At the DD-PBE0 on r²SCAN geometries level, an extra Sn atom in hydrogenated amorphous silicon carbide (SiC:H) with 42% H (charge 0, mean over cells' lowest sites) (remark: not checked against measurements; the glass is a bond-switching model) shows a solution energy (against a free Sn atom) of -1.12 eV.